Calculated properties

When Pt4Ce in I4/mmm, No. 139 is calculated with optPBE-vdW, the density of states within about 0.4 eV of the Fermi level is 2.027 states/eV per atom.
We ran WC on ZnHg3SeSTe2 in P3m1, No. 156 (1/1 SL) and found that its calculated band gap is 0.0 eV.
When CuHg2GaSe2S2 in Fmm2 (1 + 1 superlattice) is calculated with GAM, the formation energy is -0.2 eV per atom.
We ran MS0 on Al3OsHf2 in P63/mmc, No. 194 and found that its formation energy is -0.6 eV per atom.
When CoSrBaGe in Pm, No. 6 (2/2 SL) is calculated with vdW-DF2, the density of states within about 0.4 eV of the Fermi level is 1.103 states/eV per atom.
When Ta4CoNi in Cmme (1 + 1 superlattice) is calculated with DFT (PBEsol), the density of states within about 0.4 eV of the Fermi level is 0.911 states/eV per atom.
We ran r2SCAN meta-GGA on Nb4Te4SeS in P2/m (2 + 2 superlattice) and found that its mean distance from Se to its 4 nearest neighbours is 2.677 Å and its mean distance from S to its 4 nearest neighbours is 2.562 Å.
When PtNiYbAs2 in P4/mmm, No. 123 (2/2 SL) is calculated with DFT (PBEsol) (remark: doubtful: the average over energy may be far from the value at the Fermi level itself, and can even change the other way), the density of states within about 0.4 eV of the Fermi level is 2.076 states/eV per atom.
We ran N12 on PbSnAuSr in Amm2, No. 38 (1/1 SL) (remark: doubtful: it relaxed to a cell whose proportions differ from the given one's by over 8%) and found that its density of states within about 0.4 eV of the Fermi level is 0.421 states/eV per atom.
When GaPd2Sr in Pmmn, No. 59 is calculated with rMS-RPBEl, the density of states within about 0.4 eV of the Fermi level is 0.341 states/eV per atom.
When LuScNi2Al4 in Amm2 (1 + 1 superlattice) is calculated with SevenNet-l3i5 (machine-learned potential), the volume is 16 Å³ per atom.
When Ni2TiSi2 in I4/mmm, No. 139 is calculated with r2SCAN-L (remark: doubtful: it includes the strain energy of another functional's geometry), the formation energy is -0.6 eV per atom.